1. rhombohedral In5N2P2As (R3m), +2.4% (0001) biaxial strain: HSE DOS within ~0.2 eV of E_F 0.052 states/eV per atom, strain energy 11.10 meV/atom, direction-averaged in-plane stress σ_ip (positive for tension) 3.302 GPa
2. orthorhombic Mn3WB8 (Fmmm): MACE-MPA-0 (machine-learned potential) bulk modulus 189 GPa
3. orthorhombic TiVW2N4 (Pmm2): GGA-PBEsol lowest optical-branch frequency at the BZ center (negative for an imaginary mode) 122.2 cm^-1, EPC constant λ 0.430, electron mean free path at room temperature 6.332 nm
4. orthorhombic Pt4AgTiCu4 (Pmmm), at p = 10 GPa: r²SCAN maximum first-shell bond length around platinum 2.827 angstrom, relative volume change -4.550 %